Simulation summary

HSE06 on r2SCAN+rVV10 geometries run on ZrO₂ (polar orthorhombic Pca2₁) doped with Sc on 6.25% of the cation sublattice and charge-balanced by vacancies on 1.56% of O sites, in-plane cell vectors of the polar phase's (111) plane scaled by +1% biaxial strain, own orientation of lowest energy, one special quasi-random Zr₃₀Sc₂O₆₃ cell (remark: not checked against measurements) finished: energy relative to the polar o-phase (Pca2_1) film = 0.0 meV per formula unit
r2SCAN+rVV10 run on antipolar o-Hf₀.₅Zr₀.₅O₂ (Pbca) with 6.25% La cation substitution compensated by 1.56% vacancies on the O sublattice, in-plane cell vectors of the polar phase's (001) plane scaled by -3% biaxial strain, own orientation of lowest energy, one special quasi-random Hf₁₅Zr₁₅La₂O₆₃ cell (remark: not checked against measurements) finished: energy relative to the polar o-phase (Pca2_1) film = -76.3 meV per formula unit
DFT-PBEsol run on Si-doped t-Hf₀.₅Zr₀.₅O₂ (P42/nmc, 6.25% Si on cation sites), in-plane cell vectors of the polar phase's (001) plane scaled by -3% biaxial strain, own orientation of lowest energy, one special quasi-random Hf₁₅Zr₁₅Si₂O₆₄ cell (remark: the same calculation in r2SCAN+rVV10 missed its lab check; the tetragonal cell is distorted, and is tetragonal only on average) finished: energy relative to the polar o-phase (Pca2_1) film = -48.2 meV per formula unit
DFT (LDA) run on HfO₂:Ce (Pca2₁, Ce on 6.25% of cation sites), in-plane cell vectors of the polar phase's (001) plane scaled by -3% biaxial strain, own orientation of lowest energy, one special quasi-random Hf₃₀Ce₂O₆₄ cell (remark: not checked against measurements) finished: energy relative to the polar o-phase (Pca2_1) film = -64.1 meV per formula unit
HSE06 on r2SCAN+rVV10 geometries run on charge-compensated Ba-doped tetragonal ZrO₂ (P42/nmc) with Ba on 3.12% of cation sites and vacancies on 1.56% of O sites, in-plane cell vectors of the polar phase's (111) plane scaled by -1% biaxial strain, own orientation of lowest energy, one special quasi-random Zr₃₁BaO₆₃ cell (remark: the same calculation in r2SCAN+rVV10 missed its lab check) finished: energy relative to the polar o-phase (Pca2_1) film = 19.3 meV per formula unit
DFT-r2SCAN run on tetragonal (P42/nmc) ZrO2 with Al on 6.25% of the cation sites and compensating vacancies on 1.56% of the O sites, clamped to the polar phase's (111) plane at +2% biaxial strain, in its own lowest orientation, one quasi-random Zr30Al2O63 cell (remark: the same calculation in r2SCAN+rVV10 missed its lab check; the polar phase is strongly distorted; the tetragonal cell is distorted, and is tetragonal only on average) finished: energy relative to the polar o-phase (Pca2_1) film = 0.7 meV per formula unit
DFT-r2SCAN run on polar orthorhombic (Pca21) HfO2, clamped to the polar phase's (111) plane at 0% biaxial strain, in its own lowest orientation (remark: not checked against measurements) finished: energy relative to the polar o-phase (Pca2_1) film = 0.0 meV per formula unit
HSE06 on r2SCAN+rVV10 geometries run on Hf₀.₅Zr₀.₅O₂ (polar orthorhombic Pca2₁) doped with Mg on 3.12% of the cation sublattice and charge-balanced by vacancies on 1.56% of O sites, in-plane cell vectors of the polar phase's (111) plane scaled by +3% biaxial strain, own orientation of lowest energy, one special quasi-random Zr₁₆Hf₁₅MgO₆₃ cell (remark: not checked against measurements) finished: energy relative to the polar o-phase (Pca2_1) film = 0.0 meV per formula unit
r2SCAN+rVV10 run on monoclinic (P21/c) ZrO2, clamped to the polar phase's (111) plane at 0% biaxial strain, in its own lowest orientation (remark: not checked against measurements; the monoclinic phase is strongly distorted) finished: energy relative to the polar o-phase (Pca2_1) film = 45.9 meV per formula unit
HSE06 on r2SCAN+rVV10 geometries run on antipolar o-HfO₂ (Pbca) with 3.12% Ba cation substitution compensated by 1.56% vacancies on the O sublattice, in-plane cell vectors of the polar phase's (111) plane scaled by +2% biaxial strain, own orientation of lowest energy, one special quasi-random Hf₃₁BaO₆₃ cell (remark: not checked against measurements) finished: energy relative to the polar o-phase (Pca2_1) film = -5.9 meV per formula unit
DFT-PBEsol run on antipolar orthorhombic (Pbca) ZrO2 with Y on 6.25% of the cation sites and compensating vacancies on 1.56% of the O sites, clamped to the polar phase's (001) plane at +3% biaxial strain, in its own lowest orientation, one quasi-random Zr30Y2O63 cell (remark: not checked against measurements) finished: energy relative to the polar o-phase (Pca2_1) film = -20.6 meV per formula unit
DFT (LDA) run on Si-doped t-ZrO₂ (P42/nmc, 6.25% Si on cation sites), in-plane cell vectors of the polar phase's (111) plane scaled by -1% biaxial strain, own orientation of lowest energy, one special quasi-random Zr₃₀Si₂O₆₄ cell (remark: the same calculation in r2SCAN+rVV10 missed its lab check) finished: energy relative to the polar o-phase (Pca2_1) film = -50.7 meV per formula unit